Computed values

Within PBEsol ΔSCF on r2SCAN+rVV10 geometries, a C atom (bonded to 3 H and N; one of 2 alike) of intact adsorbed 1,3-dimethylimidazol-2-ylidene on amorphous SiO2 with a surface fluorine density of 4.1 nm⁻² (coverage = 0.69/nm2) (remark: not checked against measurements; one small patch, and a learned potential made the glass; the surface is metastable, as it has a lower form) is found to have a core-level C 1s binding-energy shift (relative to C bonded to 3 H and N in gaseous IMe) of 0.48 eV.